Computed values

formula & system & functional & remark & result \\
\hline
loss of one Cl atom from adsorbed BCl$_{3}$ to the Mo(321) surface, leaving BCl$_{2}$* and Cl*, at a boron precoverage of 23.4 atoms per nm² & supercell area of 1.11 nm² & optB88-vdW//rev-vdW-DF2 & not checked against measurements; the surface itself rearranges; the layer rearranges into a lower form than its reference; an adsorbed state may be short-lived; the layer has a lower arrangement that the search missed & surface reaction energy ΔE, each adsorbate in its own cell -0.53 eV \\
bond scission of adsorbed CHCHCHC that gives CHCHC* and CH* on the Si-terminated (110) surface of Mo$_{3}$Si & - & RPBE//rev-vdW-DF2 & not checked against measurements & surface reaction energy ΔE, each adsorbate in its own cell 0.12 eV \\
the reaction NH* + O* → OH* + N* on Ni/Si-terminated NiSi(111) & - & RPBE//rev-vdW-DF2 & not checked against measurements & surface reaction energy ΔE, each adsorbate in its own cell 0.54 eV \\
Si2Cl6(ads) → SiCl2SiCl3(ads) + Cl(ads) on Si-terminated PtSi(011) (axes b < a < c) & - & RPBE//rev-vdW-DF2 & not checked against measurements & surface reaction energy ΔE, each adsorbate in its own cell -1.31 eV \\
amorphous Si3N4 with 4.3 NH2 and 4.3 NH per nm² & reaction Mo(MeCp)(CO)2(NO) → Mo(MeCp)(CO)(NO)* + CO (Mo(MeCp)(CO)2(NO) = dicarbonyl(methylcyclopentadienyl)(nitrosyl)molybdenum) at a full inhibitor layer of acetylacetone (enol) (bound by Hacac + NH2* → C5H7O2* + NH3; 3.4 per nm²), less one molecule per cell,, 1.16 nm² cell & optB88-vdW//r2SCAN+rVV10 & not checked against measurements; its edge-sharing tetrahedra may be unusually reactive; one patch of a glass that a learned potential made; the slab has a lower form & reaction energy before product desorption, relative to the separated reactants 0.86 eV; overall reaction energy, separated reactants to separated products 1.15 eV \\
the reaction Rh(acac)* + O* → Rh(CH3C(O)CHC(CH2)O)* + OH* on Rh(211) & acac: acetylacetonate & r2SCAN+rVV10//rev-vdW-DF2 & this method puts whole depositions too far uphill; the slab's lower magnetic state isn't used & surface reaction energy ΔE, each adsorbate in its own cell -0.80 eV \\
otherwise clean GaN(10-10) & reaction OH* → O* + H* (decomposition of an adsorbed fragment; the group's H moves to a surface N atom that is three or more bonds from its site, and its O atom bonds to a surface Ga atom that is two bonds from its site) at two bonded surface atoms (Ga-OH and N-H), 1.32 nm² cell & RPBE//r2SCAN+rVV10 & not checked against measurements & reaction energy ΔE 0.74 eV; best-site reaction energy to the product, among the sites sampled 0.32 eV \\
amorphous SiO2 with 4.1 OH per nm² & reaction [C4H10O2Si]H* + Ru(EtCp)2 → [C4H10O2Si]Ru(EtCp)* + EtCpH (Ru(EtCp)2 = bis(ethylcyclopentadienyl)ruthenium) at a full inhibitor layer of butyltrihydroxysilane (bound by Si(nBu)(OH)3 + H* → SiC4H11O2* + H2O; 2.8 per nm²), less one molecule per cell,, 1.45 nm² cell & optB88-vdW//r2SCAN+rVV10 & not checked against measurements; one patch of a glass that a learned potential made; the separated products may be too high; the slab has a lower form & overall reaction energy, separated reactants to separated products 1.48 eV \\
the reaction SiOCH3* → CH3O* + Si* on Si-terminated TaSi2(10-12) & - & optB88-vdW//rev-vdW-DF2 & not checked against measurements & surface reaction energy ΔE, each adsorbate in its own cell -0.25 eV \\
pristine Cu(111) & reaction Hf(OtBu)4 → C16H35HfO4* + H* (by C-H scission; Hf(OtBu)4 = tetrakis(tert-butoxo)hafnium) at a full inhibitor layer of ethanol (bound by EtOH → C2H5O* + ½ H2; 4.7 per nm²), surface cell area 1.48 nm² & optB88-vdW//r2SCAN+rVV10 & not checked against measurements; the inhibitors move aside, over an unknown barrier & reaction energy before product desorption, relative to the separated reactants 0.25 eV \\
bare Ru(0001) & reaction RuCp2 → C10H9Ru* + H* (by C-H scission; RuCp2 = bis(cyclopentadienyl)ruthenium) at a full inhibitor layer of butanethiol (bound by BuSH → C4H9S* + ½ H2; 5.7 per nm²), less one molecule per cell,, 1.57 nm² cell & optB88-vdW//r2SCAN+rVV10 & not checked against measurements & reaction energy before product desorption, relative to the separated reactants 0.37 eV \\
AlI* → Al* + I* on CoAl(110) (Al/Co termination) & - & r2SCAN+rVV10//rev-vdW-DF2 & this method puts whole depositions too far uphill; the slab's lower magnetic state isn't used & surface reaction energy ΔE, each adsorbate in its own cell -0.18 eV \\
SiH$_{3}$N(CH$_{3}$)$_{2}$_ad → SiH$_{2}$N(CH$_{3}$)$_{2}$_ad + H_ad on TiSi$_{2}$(021) (C49 phase, Si termination, axes b > c > a) & - & rev-vdW-DF2 & not checked against measurements; the surface itself rearranges & surface reaction energy ΔE, each adsorbate in its own cell -0.39 eV \\
the reaction CuCl* + H* → Cu* + HCl* on Al-terminated θ-CuAl2(001) & - & RPBE//rev-vdW-DF2 & this method puts whole depositions too far uphill; the surface itself rearranges & surface reaction energy ΔE, each adsorbate in its own cell 1.40 eV \\
ZrO$_{2}$ with an amorphous structure & reaction Zr-O + HCl → Zr-Cl + H-O of one molecule with one Zr-O bond, at a typical 2.05 Å bond making Zr–O–Zr angles of 98° and 140°, target Zr bonded to 7 O, leaving O to 3 Zr & r2SCAN on r2SCAN+rVV10 geometries & the same calculation in r2SCAN+rVV10 missed its lab check on reaction energies; a learned potential made the glass; other bonds change too; the search is unsure in glasses with a metal; the molecule falls apart with no barrier; the attacked bond doesn't fully break; includes a lasting rearrangement of the glass & ΔE$_{r}$ with respect to the isolated gas molecule and the empty glass host (exothermic if < 0) 1.63 eV \\
SiClCH3* dissociation into CH3* and SiCl* on Co(0001) & - & rev-vdW-DF2 & not checked against measurements & surface reaction energy ΔE, each adsorbate in its own cell 0.10 eV \\